ordered InP$_{0.5}$Sb$_{0.5}$ (R3m); DFT (PBEsol); crystal density: 5.319 g/cm^3; mean nearest-neighbour distance: 2.619 Å; lattice parameter a: 4.378 Å; unit cell dimension c: 21.57 Å; mean Sb-site bond distance (CN = 4): 2.769 Å